DFT results

Hf2PdCu (#123) was studied in DFT (PBEsol) (remark: without LO-TO splitting), where its highest Γ-point phonon frequency equals 159 cm⁻¹. Within BEEF-vdW, SrCaAuAs (#216) (remark: without LO-TO splitting) is found to have a highest Γ-point phonon frequency of 149 cm⁻¹. Within PET-MAD-S 1.6 (machine-learned potential), ordered In0.8Al0.2P0.8Sb0.2 (#160) (remark: without LO-TO splitting) is found to have a highest Γ-point phonon frequency of 437 cm⁻¹. Sr2ZnO3 (Immm) was studied in DFT (PBEsol) (remark: without LO-TO splitting), where its highest Γ-point phonon frequency equals 447 cm⁻¹. CuIn2AsTe2 (I-4m2) was studied in LDA+SOC (remark: without LO-TO splitting), where its highest Γ-point phonon frequency equals 213 cm⁻¹. Within DFT (r2SCAN), In4Al2NSbAs4 (#6) (+1.5% uniaxial strain along [100]) (remark: without LO-TO splitting) is found to have a highest Γ-point phonon frequency of 489 cm⁻¹. Within DFT (PBEsol), Nb2MoCo (#123) (+2.4% uniaxial strain along [001]) (remark: without LO-TO splitting) is found to have a highest Γ-point phonon frequency of 237 cm⁻¹. AuFeI4 (#82) (on the lattice of AgFeI4) was studied in DFT (r2SCAN) (remark: without LO-TO splitting), where its highest Γ-point phonon frequency equals 223 cm⁻¹. Within hybrid DFT (HSE06), PtZn3 (#123) (remark: without LO-TO splitting) is found to have a highest Γ-point phonon frequency of 179 cm⁻¹. Within hybrid DFT (HSE06), Zr2RuIn (#123) (remark: without LO-TO splitting) is found to have a highest Γ-point phonon frequency of 212 cm⁻¹. Within DFT (PBEsol), Zn3PI3 (#6) (remark: without LO-TO splitting) is found to have a highest Γ-point phonon frequency of 382 cm⁻¹. Ge3N2 (#166) was studied in DFT (r2SCAN) (remark: doubtful; without LO-TO splitting), where its highest Γ-point phonon frequency equals 568 cm⁻¹. Within r²SCAN+D3(BJ), ordered In0.25Ga0.75Te0.5S0.5 (#156) (+1.12% shear strain between [1-100] and [11-20]) (remark: without LO-TO splitting) is found to have a highest Γ-point phonon frequency of 303 cm⁻¹. Hf2Zr3NbN6 (#187) was studied in DFT (PBEsol) (remark: without LO-TO splitting), where its highest Γ-point phonon frequency equals 659 cm⁻¹. LaTiAu2Ga (#119) was studied in hybrid DFT (HSE06) (remark: without LO-TO splitting), where its highest Γ-point phonon frequency equals 207 cm⁻¹. Within DFT (r2SCAN), orthorhombic NiGe (Pnma) (+0.8% biaxial strain in the (010) plane) (remark: without LO-TO splitting) is found to have a highest Γ-point phonon frequency of 275 cm⁻¹.